Crystal	Symmetry	System	Theory	Average outward displacement of the defect's nearest neighbors [Å]	Maximum host-atom displacement [Å]
HfTiB2	P21/m	neutral Ti vacancy defect, cell size N_atoms = 32	DFT-PBE	0.059	0.102
LaNiBN	P4/nmm	neutral La vacancy, 32-atom cell	DFT-PBE	0.023	0.211
AgCuIn4	I422	neutral Ag on the Cu site, cell size N_atoms = 24	DFT-r2SCAN	0.067	0.081
chalcopyrite AgGaS2	-	neutral Ga vacancy defect, cell size N_atoms = 32	DFT-PBEsol	-0.113	0.237
RuIrCo	P3m1	neutral Ru vacancy defect, cell size N_atoms = 27	DFT (LDA)	-0.007	0.065
InGaAl2O6	R3	neutral In on the Ga site, cell size N_atoms = 40	DFT-PBEsol	0.100	0.159
WMoRu6	P-6m2	neutral Mo on the Ru site (site 2 of 2), cell size N_atoms = 24	DFT-PBEsol	0.017	0.090
Zr2Sn2S3Se5	P1	neutral Sn vacancy defect (next to 1 S and 5 Se), cell size N_atoms = 24	PBE+D3(BJ)	-0.337	1.103
TlBiSe2	R-3m	neutral Tl-on-Se antisite, under +1.2% of biaxial strain in the (0001) plane (on the ordered crystal's own axes), 28-atom cell	DFT-PBEsol	0.066	0.133
CdSnSeTe	R3m	neutral Sn on the Te site, cell size N_atoms = 28	DFT-PBE	-0.053	0.289
Cd3BeS2Se2	Cmm2	neutral Cd on the Be site, cell size N_atoms = 32	DFT-r2SCAN	0.356	0.375
tetragonal NaBH4	P42/nmc	neutral H vacancy defect, cell size N_atoms = 24	DFT-PBEsol	0.102	0.155
Sc2InAl2N5	R3m	neutral Al on the In site, cell size N_atoms = 40	DFT-PBEsol	-0.127	0.130
Cs2IBr	I4/mmm	neutral I on the Br site, biaxially strained by -0.8% in the (001) plane, cell of 32 atoms	DFT-PBEsol	0.055	0.055
TiCoSi	P31m	neutral Co on the Ti site, cell size N_atoms = 27	DFT-PBEsol	-0.036	0.134
Pd4Al3Si	R3	neutral Pd vacancy defect (next to 5 Al, 6 Pd and 2 Si), cell size N_atoms = 32	DFT-PBE	-0.049	0.118